Calculated properties

DFT-HSE06 gives Hg substituting for Ga in GaAl2P2Sb (I-4m2) (1 in 5) (remark: doubtful: it includes the strain energy of another functional's geometry) a substitution energy of 1.73 eV.